When Cu2 O6 Sn1 W1 [R-3, no. 148] is calculated with LDA (remark: doubtful: it includes the strain energy of another functional's geometry), the formation energy is -1.69 eV per atom.
Measurements on SiO2 (amorphous, fused silica) find a band gap of 9.0 eV (298 K). We ran PBE on SiO2 [Ima2] and found that its calculated bandgap is 5.67 eV.
We ran PBEsol on I1 Mn1 Sb1 Se2 [C2/m, no. 12] (spins ferromagnetic) and found that its net magnetization is 1.00 μ_B/atom.
When Al1 In1 O3 [R3m, no. 160] is calculated with SevenNet-0 (machine-learned potential) (remark: without LO-TO splitting), the highest phonon wavenumber at q = 0 (without LO–TO splitting) is 638 cm⁻¹.
We ran r2SCAN+D3(BJ) on Mo3 S6 Se2 W1 [Cm, no. 8] (+1.5% biaxial strain in the (100) plane) and found that its cell volume per atom is 19.0 A^3/atom.
When In2O3 (Ia-3) is measured, the formation enthalpy is -930.9 kJ/mol (298 K). We ran PBEsol on Rh2O3(II)-type In2O3 and found that its formation energy is -1.65 eV per atom.
When Co1 Ni2 Pt1 Si4 [Pm, no. 6] is calculated with PBE, the DOS within ~0.2 eV of EF is 0.275 states/eV per atom.
We ran PBEsol on Ti2AgCu [P4mm] (+3.38% shear strain between [001] and [100]) and found that its average nearest-neighbor distance ⟨dNN⟩ is 2.630 Å, its minimum first-shell coordination distance d_min of Ag is 2.639 Å and its maximum distance from Ag to its first-shell neighbors is 3.241 Å.